Formula  Space group  System  Functional  Remark  Result
2H-tin(IV) sulfide  P-3m1  -1% uniaxial deformation along [11-20]  PBE+D3(BJ)  -  ΔE vs. the undeformed cell 0.815 meV/atom; σ_uniaxial (tensile > 0) -1.170 GPa
IrSn4  Ccce  +0.75% biaxial strain in the (001) plane  r2SCAN  doubtful  ΔE vs. the undeformed cell 1.291 meV/atom
InGaN2  P-4m2  +1% uniaxial strain along [110]  PET-OMAD-S (machine-learned potential)  -  ΔE vs. the undeformed cell 0.502 meV/atom; σ_uniaxial (tensile > 0) 1.204 GPa
orthorhombic TaNbN2  Pmm2  -  LDA  -  volume per atom 10.5 A^3/atom